Compound; Space group; Case; Method; Remark; ΔEf [eV]
Mg3PdGa2Al3; #157; neutral vacant Mg site (Va_{Mg}), vs. pure elements, 27 atoms/cell; PBEsol; -; 1.52
Mg2Pb5Se7; #2; neutral vacant Se site (Va_{Se}) (site 4 of 4), vs. pure elements, 28 atoms/cell; r2SCAN; -; 2.83
HfZrSe3Te; #12; neutral vacant Se site (Va_{Se}) (next to 2 Hf and 1 Zr), vs. pure elements, 36 atoms/cell; MACE-MPA-0+D3(BJ) (machine-learned potential); -; 2.72
Ca3Pt2Ge3; #11; neutral interstitial Pt (Pt_{i}), vs. pure elements, 32 atoms/cell; r2SCAN+SOC; doubtful: it includes the strain energy of another functional's geometry; 0.54